Calculated properties

Formula, Space group, System, Functional, Result
SrPdCuAsSb, P4/nmm, -, DFT-HSE06, calculated band gap 0.00 eV
V2SnO6, P-31m, no spin, WC, density of states within about 0.4 eV of the Fermi level 0.662 states/eV per atom
ScMnPb, No. 129, -, DFT-HSE06, density of states within about 0.2 eV of the Fermi level 0.326 states/eV per atom; spin polarisation near the Fermi level -56.77 %; largest spin moment on one atom 4.099 μB
Sn₅Se₇, No. 164, lattice parameters set to Sn₅Te₇ values, rev-vdW-DF2, density of states within about 0.4 eV of the Fermi level 0.475 states/eV per atom